Simulation summary

Within DFT (r2SCAN), Ca3AuZn (space group C2/m) is found to have an energy of formation of -0.43 eV per atom.

InAlSn2 (space group P4/mmm) was studied in DFT (r2SCAN), where its energy of formation equals 0.20 eV per atom.

AlAg3Ca4 (space group Pmm2, #25) was studied in DFT (r2SCAN), where its energy of formation equals -0.27 eV per atom.

SnIrZrLi (space group F-43m, #216) was studied in DFT (r2SCAN), where its energy of formation equals -0.85 eV per atom.

Within r2SCAN+rVV10, Cd2MgBr6 (space group C2/m, #12) is found to have an energy of formation of -1.26 eV per atom.

Within DFT (r2SCAN), Cu3PdCa2As4 (space group P-4m2, #115) is found to have an energy of formation of -0.61 eV per atom.

Within DFT (r2SCAN), V3Co20B6 (space group Fm-3m) is found to have an energy of formation of -0.19 eV per atom.

Within DFT (r2SCAN), bcc magnesium metal is found to have an energy of formation of 0.03 eV per atom.

Ag2Ca2Ba (space group Cmc21, #36) was studied in DFT (r2SCAN), where its energy of formation equals -0.20 eV per atom.

Rb2MnF6 (dirubidium hexafluoromanganate) (space group Fm-3m, #225) was studied in r2SCAN+U, where its energy of formation equals -2.94 eV per atom.

CuSe3Br (space group Pmna, #53) was studied in DFT (r2SCAN), where its energy of formation equals -0.19 eV per atom.

C9H14O3 (space group P-1, #2) was studied in r2SCAN+rVV10, where its energy of formation equals -0.32 eV per atom.

In5Cu3Y2 (space group Ibam, #72) was studied in DFT (r2SCAN), where its energy of formation equals -0.33 eV per atom.

ZnPd2Ca8 (space group Cm, #8) was studied in DFT (r2SCAN), where its energy of formation equals -0.28 eV per atom.

Within DFT (r2SCAN), NbAmNaKO5 (space group P4/nmm, #129) is found to have an energy of formation of -2.78 eV per atom.

Within DFT (r2SCAN), RaIr4S8 (space group C2/m) is found to have an energy of formation of -0.82 eV per atom.

Lu2CuPo2O14S2 (space group P-1, #2) was studied in r2SCAN+U, where its energy of formation equals -2.04 eV per atom.

Au2Pd9Sc (space group P4/mmm, #123) was studied in DFT (r2SCAN), where its energy of formation equals -0.34 eV per atom.

Au15Pt (space group P-6m2, #187) was studied in DFT (r2SCAN), where its energy of formation equals 0.01 eV per atom.

Within DFT (r2SCAN), ScFe5 (space group F-43m) is found to have an energy of formation of -0.04 eV per atom.

Within DFT (r2SCAN), Hf4NiGe (space group I422) is found to have an energy of formation of -0.47 eV per atom.

TlAgRuF6 (space group C2) was studied in DFT (r2SCAN), where its energy of formation equals -1.84 eV per atom.

Within r2SCAN+rVV10, Ag2CsClF2 (space group P21/m, #11) is found to have an energy of formation of -1.50 eV per atom.

Fe3Mg2Ge (space group P63/mmc, #194) was studied in DFT (r2SCAN), where its energy of formation equals -0.03 eV per atom.

RbAgAl2Cl8 (space group P-3) was studied in r2SCAN+rVV10, where its energy of formation equals -1.78 eV per atom.

BaLaMnN4 (space group P21/m) was studied in DFT (r2SCAN), where its energy of formation equals -0.92 eV per atom.

Within r2SCAN+rVV10, C7H8N2O3S (space group P-1, #2) is found to have an energy of formation of -0.34 eV per atom.

Within DFT (r2SCAN), Ho2S3 (holmium sesquisulfide) (space group Pnma, #62) is found to have an energy of formation of -2.40 eV per atom.

C16H12Cl4N2O2 (space group C2/c, #15) was studied in r2SCAN+rVV10, where its energy of formation equals -0.16 eV per atom.

Within r2SCAN+rVV10, PtBaP (space group P21/c, #14) is found to have an energy of formation of -1.23 eV per atom.

Within DFT (r2SCAN), GaIr2BaSi (space group P4/nmm, #129) is found to have an energy of formation of -0.69 eV per atom.

Within r2SCAN+U, Sr2YBiCu2O7 (space group Ima2) is found to have an energy of formation of -2.24 eV per atom.